## *NHN → *N2 + *H over Mo(321)
RPBE//rev-vdW-DF2 results
activation energy from the adsorbed reactant: 0.68 eV

## reaction Ru(CH2CHCHCH2)(PhEt)* → Ru(cyclo[C(CHCH3)CHCHCHCHCH])(CH2CHCHCH2)* + H* on Ru(0001) precovered with 7.5 H per nm², 1.59 nm² cell, PhEt: ethylbenzene
rev-vdW-DF2 results
remark: this method missed its lab check on clean surfaces' barriers
activation energy from the adsorbed reactant: 0.38 eV
E_a,app (from the gas-phase reactant): -2.76 eV
TS energy shift, covered minus clean surface, gas-referenced: 0.16 eV

## reaction Rh(CH2CHCHCH2)(Cp)* → Rh(CH2CHCHCH)(Cp)* + H* on Rh(111)
optB88-vdW//rev-vdW-DF2 results
remark: the same calculation in rev-vdW-DF2 missed its lab check; DFT didn't follow the whole path
activation energy from the adsorbed reactant: 0.76 eV
E_a,app (from the gas-phase reactant): -2.04 eV

## *N2H4 → *NH2NH + *H over Ir(111)
r²SCAN+rVV10//rev-vdW-DF2 results
remark: the same calculation in rev-vdW-DF2 missed its lab check
activation energy from the adsorbed reactant: 0.74 eV
E_a,app (from the gas-phase reactant): -1.26 eV